Simulation summary

With harmonic transition-state theory on RPBE//rev-vdW-DF2, we obtain for the formation of SiOC(CH3)(CHC(CH3)(O))* and CH3* from Si(CH3)(OC(CH3)(CHC(CH3)(O)))* on the (0001) surface of ruthenium a log10 of the forward rate constant in s⁻¹ (200 °C) of -4.9, a log10 of the forward rate constant in s⁻¹ (300 °C) of -1.8, a log10 of the forward rate constant in s⁻¹ (400 °C) of 0.3 and a log10 of the backward rate constant in s⁻¹ (300 °C, per site at unit coverages) of 3.1. Calculations on an O atom (bonded to 1 In and 2 Zn; 2.94 Å from the defect) at interstitial H (charge -1; as H on metal; nearest metals Zn at 1.7 Å, In at 1.9 Å, In at 3.4 Å, Zn at 3.5 Å and Ga at 3.5 Å) in amorphous InGaZnO4 with a low mass density of 4.75 g cm⁻³ with HSE06 on r²SCAN geometries (remark: such values missed their lab check; a learned potential made the glass; usually not the lowest form at this charge; includes a lasting rearrangement of the glass) yield a quadrupole coupling C_Q of ¹⁷O of 5.35 MHz. Calculations on an overlayer of I atoms on HfSi(210) (Si termination, b < c < a) (1.07 nm² cell) with rev-vdW-DF2 yield a work function (6.5 per nm²) of 5.07 eV, a mean Bader charge per adsorbate (6.5 per nm²) of -0.43 e, a work function (7.5 per nm²) of 5.19 eV and a mean Bader charge per adsorbate (7.5 per nm²) of -0.40 e. With r²SCAN+rVV10, we obtain for a freestanding (111)-oriented HfO2 thin film 5 cation layers thick, cut from the ferroelectric orthorhombic Pca2_1 phase (polar axis c, at +1.5% biaxial strain, bare) (remark: not checked against measurements; includes the effect of the field from its faces' net charge) an excess stress per face along the cell's 7.21 Å edge (positive if tensile) of 2.99 N/m, an excess stress per face perpendicular to the cell's 7.21 Å edge (positive if tensile) of 1.68 N/m and a magnitude of the shear excess stress per face along the cell's 7.21 Å edge of 0.11 N/m.